Computed values

With r²SCAN, we obtain for ScPt$_5$ (space group C2/m, monoclinic) a spectral extent of optical hyperbolicity of 0.00 eV and a mean ε2 over 800–2500 nm (interband only, no Drude term) of 53. Calculations on TiPd4Al3 (space group R-3m) with r²SCAN yield a spectral extent of optical hyperbolicity of 0.00 eV and a mean ε2 over 800–2500 nm (interband only, no Drude term) of 39. With r²SCAN, we obtain for Sr4Pd3Cu (space group Pmm2) a spectral extent of optical hyperbolicity of 0.00 eV and a mean ε2 over 800–2500 nm (interband only, no Drude term) of 19. Calculations on Mg$_2$Rh$_3$In$_3$ (space group Immm, orthorhombic) with r²SCAN yield a spectral extent of optical hyperbolicity of 0.00 eV and a mean ε2 over 800–2500 nm (interband only, no Drude term) of 24. Calculations on MgIn$_2$Ga$_6$ (space group P6/mmm, hexagonal) with r²SCAN yield a spectral extent of optical hyperbolicity of 0.00 eV and a mean ε2 over 800–2500 nm (interband only, no Drude term) of 55. With r²SCAN, we obtain for Sr2AgIn6 (space group P-3m1) a spectral extent of optical hyperbolicity of 0.00 eV and a mean ε2 over 800–2500 nm (interband only, no Drude term) of 50. With r²SCAN, we obtain for YPt$_4$Zn$_8$ (space group I4/mmm, tetragonal) a spectral extent of optical hyperbolicity of 0.00 eV and a mean ε2 over 800–2500 nm (interband only, no Drude term) of 44. Calculations on MgTa4Pt5 (space group P4/mmm) with r²SCAN yield a spectral extent of optical hyperbolicity of 0.00 eV and a mean ε2 over 800–2500 nm (interband only, no Drude term) of 40. With r²SCAN, we obtain for NiP$_4$ (space group C2/m, monoclinic) a spectral extent of optical hyperbolicity of 0.00 eV and a mean ε2 over 800–2500 nm (interband only, no Drude term) of 28. With r²SCAN, we obtain for LaPt$_2$Cu (space group R$\bar{3}$m, rhombohedral) a spectral extent of optical hyperbolicity of 0.00 eV and a mean ε2 over 800–2500 nm (interband only, no Drude term) of 38. With r²SCAN, we obtain for LaRhGa$_2$ (space group Cmcm, orthorhombic) a spectral extent of optical hyperbolicity of 0.00 eV and a mean ε2 over 800–2500 nm (interband only, no Drude term) of 31. With r²SCAN, we obtain for PdIn$_6$Ge$_2$ (space group P$\bar{6}$2m, hexagonal) a spectral extent of optical hyperbolicity of 0.00 eV and a mean ε2 over 800–2500 nm (interband only, no Drude term) of 85. With r²SCAN, we obtain for Zn$_5$In (space group Cmmm, orthorhombic) a spectral extent of optical hyperbolicity of 0.00 eV and a mean ε2 over 800–2500 nm (interband only, no Drude term) of 13. With r²SCAN, we obtain for LaY$_5$Rh$_6$ (space group Immm, orthorhombic) a spectral extent of optical hyperbolicity of 0.00 eV and a mean ε2 over 800–2500 nm (interband only, no Drude term) of 34. Calculations on BaLa$_2$Ag$_2$In$_2$ (space group R$\bar{3}$m, rhombohedral) with r²SCAN yield a spectral extent of optical hyperbolicity of 0.00 eV and a mean ε2 over 800–2500 nm (interband only, no Drude term) of 24. With r²SCAN, we obtain for Sc6Zn2In (space group Immm) a spectral extent of optical hyperbolicity of 0.00 eV and a mean ε2 over 800–2500 nm (interband only, no Drude term) of 40. With r²SCAN, we obtain for TiPd5Cu2 (space group Pbam) a spectral extent of optical hyperbolicity of 0.00 eV and a mean ε2 over 800–2500 nm (interband only, no Drude term) of 50. With r²SCAN, we obtain for YPt$_2$In$_7$ (space group I4/mmm, tetragonal) a spectral extent of optical hyperbolicity of 0.00 eV and a mean ε2 over 800–2500 nm (interband only, no Drude term) of 51. With r²SCAN, we obtain for YTiC2 (space group P63/mmc) a spectral extent of optical hyperbolicity of 0.00 eV and a mean ε2 over 800–2500 nm (interband only, no Drude term) of 7.9. Calculations on BaPd$_5$Sn$_3$ (space group Cmcm, orthorhombic) with r²SCAN yield a spectral extent of optical hyperbolicity of 0.00 eV and a mean ε2 over 800–2500 nm (interband only, no Drude term) of 43. Calculations on Th$_3$Pd$_4$ (space group R$\bar{3}$, rhombohedral) with r²SCAN yield a spectral extent of optical hyperbolicity of 0.00 eV and a mean ε2 over 800–2500 nm (interband only, no Drude term) of 49. With r²SCAN, we obtain for Ag5Zn4Ga (space group P4/mmm) a spectral extent of optical hyperbolicity of 0.00 eV and a mean ε2 over 800–2500 nm (interband only, no Drude term) of 24. With r²SCAN, we obtain for AuIn$_2$S (space group R$\bar{3}$m, rhombohedral) a spectral extent of optical hyperbolicity of 0.00 eV and a mean ε2 over 800–2500 nm (interband only, no Drude term) of 31. Calculations on Hf$_6$CoP$_2$ (space group P$\bar{6}$2m, hexagonal) with r²SCAN yield a spectral extent of optical hyperbolicity of 0.00 eV and a mean ε2 over 800–2500 nm (interband only, no Drude term) of 32.